Computed values

Q: What does r2SCAN on r2SCAN+rVV10 geometries give for a surface Ta atom (bonded to 3 N, and to Cl of the adsorbate; level with the adsorbate-free surface's top heavy atom; one of 6 alike) beside reacted MoCl5 (split into Cl2Mo (on Ta) and 3 × Cl (on Ta)) on bare θ-TaN(0001), ending in Ta (coverage 1.12 per nm²) (remark: the surface is metastable, as it has a lower form; other products may be lower)?
A: The ground-state QTAIM charge of Ta is 1.04 e, the q$_{Bader}$(Ta) with the core hole (hole charge included) is 0.39 e and the max–min spread in initial-state Ta 4f7/2 chemical shifts among like atoms is 0.25 eV.

Task: estimate the r²SCAN result for tantalum at the hafnium position adjacent to magnesium at the hafnium position in monoclinic hafnia (P2$_1$/c, monoclinic) (charge -1, atom: Ta with 7 O at 1.90 to 2.24 Å, part of the defect).
Answer: Ta Bader charge q (ground state) 2.92 e

Task: estimate the r²SCAN result for an extra Ta atom in amorphous Al2O3 (charge 0, mean over cells) (remark: a learned potential made the glass).
Answer: Bader charge of Ta at the highest-energy point of the migration path 0.68 e, total spin moment at the transition state (TS) of the hop 1 μB, nearest-neighbor distance of Ta at the transition state of migration 2.01 angstrom and strain energy of the amorphous host at the migration saddle point 8.94 eV

Q: What does r2SCAN on r2SCAN+rVV10 geometries give for a surface Ta atom (bonded to 10 Ta, and to Ge of the adsorbate; level with the adsorbate-free surface's top heavy atom) beside reacted GeH4 (split into GeH (on Ta) and 3 × H (on Ta)) on adsorbate-free Ta(110) (adsorption density 0.81 nm⁻²) (remark: other products may be lower)?
A: The ground-state QTAIM charge of Ta is 0.05 e and the q$_{Bader}$(Ta) with the core hole (hole charge included) is -0.69 e.